Computed values

Al3As2Sb (#6), neutral arsenic vacancy defect (site 3 of 4), 48-atom cell, chemical potentials of the pure elements | PBEsol+D3(BJ) (remark: doubtful: it includes the strain energy of another functional's geometry) | ΔEf: 4.1 eV
ordered Cd0.25Zn0.75S0.25Te0.75 (#25), neutral antisite sulfur on the tellurium sublattice (next to 1 Cd and 3 Zn), 32-atom cell, chemical potentials of the pure elements | r²SCAN+SOC (remark: doubtful: it includes the strain energy of another functional's geometry) | ΔEf: -0.6 eV
Al7MgBa2 (#115), neutral barium vacancy defect, 30-atom cell, chemical potentials of the pure elements | r²SCAN | ΔEf: 3.4 eV
Zn4Ag (#12), neutral antisite zinc on the silver sublattice, Zn-rich case, periodic cell with 30 atoms | r²SCAN | ΔEf: 0.3 eV
alpha-MoB2, neutral boron vacancy defect, Mo-rich case, periodic cell with 24 atoms | PBEsol | ΔEf: -0.8 eV
W3MoSe2Te6 (P3m1), neutral Se vacancy (site 1 of 2), 36-atom cell, from the pure elements | HSE06 (remark: doubtful: it includes the strain energy of another functional's geometry) | ΔEf: 4.0 eV
V6RhGa (Pm-3), neutral Rh vacancy, 32-atom cell, from the pure elements | optB88-vdW (remark: doubtful: it includes the strain energy of another functional's geometry) | ΔEf: 4.1 eV
BiCd2AsO6 (#36), neutral hydrogen interstitial, 40-atom cell, chemical potentials of the pure elements | LDA (remark: doubtful: it includes the strain energy of another functional's geometry) | ΔEf: 0.4 eV
AlZnPd4Zr2 (#164), neutral zinc vacancy defect, 72-atom cell, chemical potentials of the pure elements | AM05 (remark: doubtful: it includes the strain energy of another functional's geometry) | ΔEf: 1.7 eV
Ru2SrBGe2 (#123), neutral boron vacancy defect, 24-atom cell, chemical potentials of the pure elements | PET-OMAD-S (machine-learned potential) | ΔEf: 0.2 eV
Mg5AgIn4 (P4/mmm), neutral Mg-on-Ag antisite, 40-atom cell, from the pure elements | r²SCAN | ΔEf: 0.6 eV
In5CaO8 (#216), neutral calcium vacancy defect, 56-atom cell, chemical potentials of the pure elements | r²SCAN+D3(BJ)-ATM (remark: doubtful) | ΔEf: 4.8 eV
Al2LaSi2 (#164), neutral native aluminum interstitial, 45-atom cell, chemical potentials of the pure elements | r²SCAN | ΔEf: 0.9 eV
Zn4NbTi (#216), neutral zinc vacancy defect, 24-atom cell, chemical potentials of the pure elements | LDA (remark: doubtful: it includes the strain energy of another functional's geometry) | ΔEf: 2.0 eV
AgY2NaSe4 (#10), neutral yttrium vacancy defect (site 1 of 2), 32-atom cell, chemical potentials of the pure elements | LDA (remark: doubtful: it includes the strain energy of another functional's geometry) | ΔEf: 6.5 eV
Al2GaLa5 (#140), neutral gallium vacancy defect, 32-atom cell, chemical potentials of the pure elements | PET-OMat-S (machine-learned potential) | ΔEf: 1.9 eV
Al6Rh2CoRu3 (#65), neutral aluminum vacancy defect (14-fold site), 36-atom cell, chemical potentials of the pure elements | MACE-MPA-0 (machine-learned potential) | ΔEf: 3.8 eV
Ta3Au2 (I4/mmm), neutral Ta vacancy (next to 2 Au and 12 Ta), 25-atom cell, Ta-rich | r²SCAN+SOC | ΔEf: 3.3 eV
RhTa (#129), neutral rhodium vacancy defect, Rh-rich case, periodic cell with 32 atoms | PBEsol | ΔEf: 2.1 eV
PdAu4In2 (Cmmm), neutral Au vacancy (site 1 of 2), 28-atom cell, from the pure elements | MACE-MPA-0 (machine-learned potential) | ΔEf: 0.6 eV
Sr2MnTe2F2 (P-4m2), neutral Sr vacancy, 28-atom cell, from the pure elements | mBEEF (remark: doubtful: it includes the strain energy of another functional's geometry) | ΔEf: 5.8 eV
BiSnCuCo (#156), neutral native bismuth interstitial, 36-atom cell, chemical potentials of the pure elements | LDA (remark: doubtful: it includes the strain energy of another functional's geometry) | ΔEf: 1.5 eV
In4SnMnS8 (#160), neutral sulfur vacancy defect (next to 3 In and 1 Sn), 28-atom cell, chemical potentials of the pure elements | HSE06 (remark: not the ground state; doubtful: it includes the strain energy of another functional's geometry) | ΔEf: 1.4 eV
Sn3Au8Ca3 (#2), neutral calcium vacancy defect (next to 11 Au and 5 Sn), 28-atom cell, chemical potentials of the pure elements | HSE06 (remark: doubtful: it includes the strain energy of another functional's geometry) | ΔEf: 3.1 eV